Computed values

We ran r²SCAN on NaCaBiWO6 (Pna21) and found that its shear modulus G is 22 GPa and its modulus of elasticity in tension is 56 GPa.

When Ta4SbSe (#99) is calculated with r²SCAN, the calculated bandgap is 0.00 eV.

When Ta2HS (#129) is calculated with r2SCAN+rVV10, the mass density is 12.64 g/cm^3, the decomposition energy ΔEd (compound minus competing phases) is 164 meV/atom, the cohesive energy is 6.01 eV/atom and the DOS(EF) is 0.41 per eV per atom.

We ran r²SCAN on the SrLa2NiS2 (010) surface (#63) (spin polarization neglected) and found that its specific surface energy is 0.44 J m⁻².

We ran G₀W₀@r2SCAN on Lu5Bi3S12 (#11) and found that its calculated QP gap at the G0W0 level is 2.77 eV.

We ran HSE on SrNb2O6 (#60) (remark: without LO-TO splitting) and found that its top zone-centre optical mode is 934 cm^-1.

When CaTi2Nb4N10 (#11) is calculated with r²SCAN, the mass density is 5.25 g/cm^3, the decomposition energy ΔEd (compound minus competing phases) is 72 meV/atom and the cohesive energy is 6.25 eV/atom.

When MgRuO2(OH)2 (P63/m) is calculated with r²SCAN, the mean atomic volume is 10.9 Å³/atom.